[r2SCAN on r2SCAN+rVV10 geometries] β-Si3N4(0001) with 6.0 NH2 and 6.0 NH per nm², N atom (in C4H14HfN3; bonded to 2 H and Hf; accepting an H bond from N) of the adsorbed product of the step N-Hf(NMe2)3* + NH3 → N-Hf(NH2)(NMe2)2* + HNMe2 (earlier: Hf(NMe2)4 binds at N-H and loses NMe2 as HNMe2), coverage 0.67 per nm² (remark: the product may have lower forms): Bader charge of N (ground state) = -1.40 e, Bader charge of N (with the core hole, counting its charge) = -1.26 e, adsorbate's gain of Bader electrons with the core hole (which overstates the charge transfer) = 0.17
[r2SCAN on r2SCAN+rVV10 geometries] amorphous SiO2 surface with OH at an areal density of 4.1 nm⁻², N atom (in a molecule with no bond to the surface; bonded to 2 C and Si; accepting an H bond from O) of intact adsorbed SiMe3(NEt2), coverage 0.69 per nm² (remark: one small patch, and a learned potential made the glass; the surface is metastable, as it has a lower form; at best metastable, as a reacted form is lower): Bader charge of N (ground state) = -1.47 e, Bader charge of N (with the core hole, counting its charge) = -1.31 e, adsorbate's gain of Bader electrons with the core hole (which overstates the charge transfer) = 0.11